Computed values

Formula & System & Theory & Remark & net molecular charge (Bader) [e] & Length of the molecule's longest bond [angstrom] & Greatest distance moved by any atom of the glass [angstrom] & Glass deformation energy E$_{def}$ [eV] \\
\hline
bond-switching model of amorphous SiO$_2$ at normal density & one CO2 molecule, at one cell's lowest site, centred 2.68 Å from the nearest atom of the undisturbed glass, closest contact C to O 2.73 Å, at rest & r²SCAN+rVV10 & the glass is a bond-switching model & -0.04 & 1.169 & 0.13 & 0.04 \\